CuAlSTe (I212121) by revM11 -> calculated electronic band gap 6.40 eV
KInO₂ (P-3m1) by MS2 (remark: doubtful) -> direction-averaged hole mass mh (harmonic mean) 1.509 m₀